Simulation summary

formula & symmetry & case & functional & remark & result \\
\hline
interstitial hydrogen in low-density amorphous InGaZnO$_{4}$ (4.75 g/cm³) & - & - & HSE06 (relaxed in HSE06) & a learned potential made the glass; not checked against measurements; some of its traps are shallow in r2SCAN, and may ionise in a larger cell & site-to-site spread (1σ) in the energy of an OH group next to two trapped electrons, referenced to the hydride, for charge state -1 0.45 eV \\
hydroxylated α-Al$_{2}$O$_{3}$ substrate, (0001) face, bridging OH site density 15.3 nm⁻² & - & reaction O-H* + SiH2(NHtBu)2 → O-SiH2(NHtBu)* + tBuNH2 (first ligand exchange), 1.37 nm² cell & RPBE//r2SCAN+rVV10 & not checked against measurements & adsorption energy before reaction (negative if bound) 0.43 eV; E(separated products) − E(separated reactants) -0.01 eV; overall reaction energy at the best site found, separated reactants to separated products -0.31 eV; reaction energy ΔE, separated reactants → adsorbed products (before desorption) 0.12 eV; energy cost of desorbing the gaseous product from the surface -0.13 eV \\
amorphous In-Ga-Zn oxide (In:Ga:Zn = 5:1:6) & - & Zn atom (with a share of the trapped electrons; neighbours O at 1.99, 2.00 and 2.01 Å; nearest metal Ga at 2.54 Å; 1.72 Å from the defect) at an O vacancy (charge 0; the missing O was bonded to 1 In, 1 Ga and 1 Zn; nearest metals Ga at 1.5 Å, Zn at 1.7 Å, In at 2.4 Å, Zn at 3.2 Å and In at 3.7 Å) & DFT-r2SCAN & a learned potential made the glass & n$_{s}$(defect) − n$_{s}$(no defect) within the same atom's sphere 0.04 \\
gaseous NbO(OH) & - & name: hydroxooxoniobium & ωB97M-V//ωB97X-D3(BJ) & a ground state's spin is unsure & Nb(4d) character of the attached electron's orbital at the anion's equilibrium geometry 48 %; Nb(5s) character of the attached electron's orbital at the anion's equilibrium geometry 30 %; O(2p) character of the attached electron's orbital at the anion's equilibrium geometry 6 %; excess-electron MO fraction outside the free atoms' occupied AO shells (optimized anion) 15 %; root-mean-square radius of the excess electron's orbital at the optimized anion geometry 1.9 Å \\
SiBr$_{2}$Cl$_{2}$ on Si-terminated TaSi$_{2}$(10$\bar{1}$2) & - & - & detailed balance with unit sticking on r2SCAN+rVV10//rev-vdW-DF2 & the same calculation in rev-vdW-DF2 missed its lab check on binding energies & log10 k$_{des}$ (s⁻¹) at 200 °C 12.4; log10 k$_{des}$ (s⁻¹) at 300 °C 13.1; log10 k$_{des}$ (s⁻¹) at 400 °C 13.6 \\
bare Si(100), with buckled dimers (p(2×2)) & - & C atom (in C4F6, which has no bond to the surface; bonded to F and 2 C; one of 2 alike) of reacted octafluorocyclobutane (split into C4F6 (with no bond to the surface) and 2 × F (on Si)), coverage 0.85 per nm² & PBEsol ΔSCF on r2SCAN+rVV10 geometries & its lab check passed, but had no case like this; other products may be lower; less sure, as electrons probably drifted into a level that the hole pulls down & C 1s core-electron binding energy (CEBE) from the adsorbate-free substrate's vacuum level on a scale anchored to one measured line 293.42 eV \\
stack of two identically oriented WS$_{2}$ monolayers with an interlayer registry halfway between AbA BcB and AbA CaC & - & at +4% biaxial strain, sites lettered from the bottom, anions in capitals & optB86b-vdW & not checked against measurements; sensitive to the choice of valence shells & total energy relative to the AbA BcB configuration 16.94 meV per unit cell; interlayer spacing d (between the facing atomic planes) 3.132 Å \\
gas-phase dissociation Re(O)Me → ReO + CH3 & - & - & CCSD(T)//ωB97X-D3(BJ) & not checked against measurements; some of this molecule's thresholds have a large triples correction; a ground state's spin is unsure; lacks the spin-orbit correction & energy required to break the bond at T = 0 K 3.06 eV \\
dissociative electron attachment to gas-phase Mo(C$_{4}$H$_{6}$)(CO)$_{3}$ producing Mo(C$_{4}$H$_{6}$)(CO)$_{2}$⁻ and CO & - & ligand: butadiene & r2SCAN-D4//ωB97X-D3(BJ) & not checked against measurements & E$_{th}$ (thermochemical, 0 K) 0.60 eV \\
baddeleyite-type hafnium(IV) oxide & - & Zr–H defect pair ($\mathrm{Zr_{Hf}}$–$\mathrm{H_{i}}$), net spin 1 μB at charge 0 and 0 μB at charge -1, in a metastable form at charge -1 & DFT-r2SCAN & one charge is never the lowest (negative U); one charge would lose its carrier to a band; this method missed its lab check & (0/1−) level relative to the valence band maximum 4.67 eV; (0/1−) level's depth below the conduction band minimum -0.08 eV \\
gaseous SbOBr2⁺ & - & singlet, rearranged, cation of: dibromooxoantimony & ωB97X-D3(BJ) & - & Hirshfeld atomic charge of Sb 0.79 e; Hirshfeld atomic charge of O -0.21 e; lowest Hirshfeld (stockholder) charge at any one bromine centre 0.07 e; max. Hirshfeld charge on one Br atom 0.35 e \\
Ga-Zn-O in the amorphous phase (Ga:Zn at. ratio 5:1) & - & O atom (bonded to 1 Ga and 2 Zn; to 2 Ga and 1 Zn without the defect; 2.34 Å from the defect) at interstitial H (charge -1; as a hydroxyl; nearest metals Ga at 2.4 Å, Ga at 2.4 Å, Zn at 2.9 Å, Ga at 2.9 Å and Ga at 3.3 Å) & LAK on r2SCAN geometries & such values missed their lab check; a learned potential made the glass; metals trap two of the electrons, and in HSE06 such forms are almost never as stable as charge +1 & ¹⁷O C_Q 4.73 MHz \\
HCOOH* → COOH* + H* on Rh(111) already carrying 9.9 × 10¹⁴ CO/cm² & - & 1.01 nm² cell & harmonic transition-state theory on r2SCAN+rVV10//rev-vdW-DF2 & the same calculation in rev-vdW-DF2 missed its lab check on clean surfaces' barriers; the slab's lower magnetic state isn't used & log10(k$_{1}$/s⁻¹), forward step, T = 200 °C 0.8; log10(k$_{1}$/s⁻¹), forward step, T = 300 °C 2.7; log10(k$_{1}$/s⁻¹), forward step, T = 400 °C 4.1; log10 of the reverse reaction rate per site in s⁻¹ at unit coverages and 300 °C 4.6; decadic logarithm of the reactive sticking coefficient at 300 °C in the absence of blocking by the layer -4.4 \\
C + V system (two neutral atoms in free space) & - & lowest electronic state found, relative to the separate atoms & scalar-relativistic PBE0 & not checked against measurements & E$_{int}$ at R = 0.1 Å 10055.3 eV; E$_{int}$ at R = 0.125 Å 7047.7 eV; E$_{int}$ at R = 0.15 Å 5182.1 eV; E$_{int}$ at R = 0.2 Å 3028.7 eV; E$_{int}$ at R = 0.25 Å 1887.2 eV; E$_{int}$ at R = 0.3 Å 1240.7 eV \\
cubic boron nitride & - & S replacing N (SN), charge +1, atom: N with 4 B at 1.53 to 1.58 Å, 2.6 Å from the defect & HSE06 ΔSCF on r2SCAN geometries & such values missed their lab check & binding-energy shift of the N 1s photoemission peak from its position in the defect-free material 0.79 eV \\
Ir & Fm-3m & As on Ir's site & PBEsol + defect scattering theory & spin-orbit coupling would change it & residual resistivity per atomic percent in the dilute limit 4.82 μΩ cm per at.% \\
the reaction COOH* → CO* + OH* on Co/Si-terminated CoSi2(110) & - & - & optB88-vdW//rev-vdW-DF2 & the same calculation in rev-vdW-DF2 missed its lab check; the saddle is mainly another motion than the bond's breaking & intrinsic activation energy of the surface step, from the adsorbed reactant 0.78 eV \\
product complex for the gas-phase silylation reaction Al(CH$_{3}$)$_{2}$Cl + SiHCl$_{3}$ → Al(SiCl$_{3}$)(CH$_{3}$)$_{2}$ + HCl & - & singlet & ωB97M-V//ωB97X-D3(BJ) & not checked against measurements & ΔH_298 with respect to the isolated reactants 117.0 kJ/mol \\
Ta$_{2}$O$_{5}$ with an amorphous structure & - & reaction Ta-O + H2 → Ta-H + H-O of one molecule with one Ta-O bond, at one 2.05 Å bond picked as typical, with the attacked Ta bonded to 6 O, and the leaving O to 3 Ta at angles of 108° and 124° to the bond & r2SCAN+rVV10 & this method missed its lab check on reaction energies; a learned potential made the glass; the search is unsure in glasses with a metal; reducing the cations instead may be far more favourable; the attacked bond doesn't fully break & product-state energy with the free molecule plus empty glass as the zero of energy (negative = more stable) 1.33 eV \\
polar orthorhombic Hf$_{0.5}$Zr$_{0.5}$O$_{2}$ (space group Pca2₁) & - & (001) film at -2% biaxial strain, one quasi-random Hf16Zr16O64 cell, uniform polarization reversal with oxygen crossing the cation planes, through Pbcm & DFT-r2SCAN & not checked against measurements & polarisation switching barrier 152.4 meV per formula unit; ½ΔP on switching, c-axis component 66.6 μC cm⁻² \\
In-Zn-O in the amorphous phase (In:Zn at. ratio 1:3) & - & O atom (bonded to 3 In and 1 Zn at 2.04 to 2.26 Å), defect-free, quenched sample 4 & r2SCAN with semicore states & such values missed their lab check; a learned potential made the glass & ¹⁷O C_Q 2.48 MHz \\
gas-phase dissociation TeCl(OMe) → TeCl + OCH3 & - & - & PBE0-D3(BJ)//ωB97X-D3(BJ) & not checked against measurements & energy required to break the bond at T = 0 K 2.07 eV \\
amorphous SiO2 with 4.1 OH per nm² & - & Mo atom (in a molecule with no bond to the surface; bonded to 4 N) of intact adsorbed Mo(NMe2)4, coverage 0.69 per nm² & r2SCAN on r2SCAN+rVV10 geometries & one small patch, and a learned potential made the glass; the surface is metastable, as it has a lower form; at best metastable, as a reacted form is lower & initial-state Bader charge of Mo (no core hole) 1.80 e; final-state Bader charge of Mo, including the core-hole charge 1.59 e; adsorbate Bader electron gain in the core-hole state (overstates charge transfer) 0.08 \\
hydroxylated m-ZrO$_{2}$($\bar{1}$11) with 4.5 × 10¹⁴ bridging OH/cm² & - & reaction O-H* + MoO2Cl2 → O-MoO2Cl* + HCl at a full inhibitor layer of acetylacetone (enol) (bound by Hacac + OH* → C5H7O2* + H2O; 3.0 per nm²), 1.33 nm² cell, gas at 10 Pa & transition-state theory on optB88-vdW//r2SCAN+rVV10 & not checked against measurements; with estimated vibrations & log10(r$_{net}$ / s⁻¹) per site at 250 °C, competing reactions neglected -5.0; log10(r$_{net}$ / s⁻¹) per site at 400 °C, competing reactions neglected -4.2; log10(r$_{net}$ / s⁻¹) per site at 550 °C, competing reactions neglected -3.7 \\